DFT results

We ran transition-state theory on r2SCAN+rVV10 on the reaction O-H* + HfCp(NMe2)3 → O-Hf(C5H5)(NMe2)2* + HNMe2 (HfCp(NMe2)3 = (cyclopentadienyl)tris(dimethylamido)hafnium) on amorphous HfO$_2$ with 6.7 OH/nm² (1.19 nm² cell, gas at 10 Pa) (remark: this method missed its lab check on sticking probabilities; a lower path may exist; includes a rearrangement of the surface; one patch of a glass that a learned potential made) and found that its log10 of the net rate per site in s⁻¹, ignoring competing reactions (150 °C) is 4.1, its log10 of the net rate per site in s⁻¹, ignoring competing reactions (250 °C) is 4.1, its log10 of the net rate per site in s⁻¹, ignoring competing reactions (350 °C) is 4.0 and its log10 of the net rate per site in s⁻¹, ignoring competing reactions (450 °C) is 3.9.
We ran ωB97M(2)//PBE0-D3(BJ) on the gas-phase reaction PMe2F → PMe2 + F and found that its bond dissociation enthalpy at 298 K is 500.7 kJ/mol.
We ran r2SCAN on HSE06 geometries on interstitial nitrogen in cubic BN (charge 0, spin 1/2, about D2 symmetry, nucleus: B with 4 N at 1.55 to 1.56 Å, 6.03 Å from the atom with the most spin, mean of 4 alike) and found that its quadrupole coupling eQVzz/h of ¹¹B is 0.08 MHz and its net spin on the atom (in its Voronoi cell) is 0.001 electrons.
When the reaction OH* + EtOH → OEt* + H2O (EtOH = ethanol) on amorphous TiO2 with 4.1 OH per nm² (1.46 nm² cell) is calculated with HSE06-D3(BJ)//r2SCAN+rVV10 (remark: not checked against measurements; one patch of a glass that a learned potential made), the reaction energy (from the separated reactants to the adsorbed products) is -0.57 eV, the reaction energy (from the separated reactants to the separated products) is 0.11 eV and the desorption energy of the gaseous product is 0.68 eV.
We ran transition-state theory with Eckart tunneling on PW6B95-D3(BJ)//ωB97X-D3(BJ) on the ligand-exchange pathway from WOF$_4$ + BH$_3$ to WH(O)F$_3$ + BH$_2$F in the gas phase (remark: not checked against measurements; in ωB97M-V at 300 °C it's limited by collisions, so only an upper bound; overstated, as the saddle lies below the reactants; a second search found a slower path, over a saddle) and found that its log10 of the rate constant in cm³ molecule⁻¹ s⁻¹ (100 °C, high-pressure limit) is -9.2, its log10 of the rate constant in cm³ molecule⁻¹ s⁻¹ (200 °C, high-pressure limit) is -9.3, its log10 of the rate constant in cm³ molecule⁻¹ s⁻¹ (300 °C, high-pressure limit) is -9.4 and its log10 of the rate constant in cm³ molecule⁻¹ s⁻¹ (400 °C, high-pressure limit) is -9.6.
We ran RPBE//rev-vdW-DF2 on ScCp2Cl* + Al(CH$_3$)$_3$* → ScCp2* + Al(CH$_3$)$_3$Cl* on the Al/Sc-terminated Al$_3$Sc(111) surface (remark: a lower path, on which other bonds change too, may exist; only an estimate, as no saddle converged; the top lies below the separated reactants or products) and found that its activation barrier from the separately adsorbed reactants is 0.71 eV.
We ran ωB97X-D3(BJ) on gaseous Ru(C6H6)(cod)⁻ (doublet, anion of: (benzene)(1,5-cyclooctadiene)ruthenium) (remark: the ion is at best metastable) and found that its shortest Ru-C distance (center to ligand) is 2.081 Å, its longest Ru-C distance (center to ligand) is 2.594 Å and its C6H6-Ru-cod angle is 176 degrees.
We ran r2SCAN+rVV10 on the reaction Ti-O + H2O → Ti-OH + H-O of one molecule with one Ti-O bond in SrTiO$_3$ glass (mean over 3 typical bonds) (remark: this method missed its lab check on reaction energies; a learned potential made the glass; the search is unsure in glasses with a metal; at some sites the attacked bond doesn't fully break) and found that its reaction energy (from the free gas and the empty glass, negative if favourable) is -0.26 eV.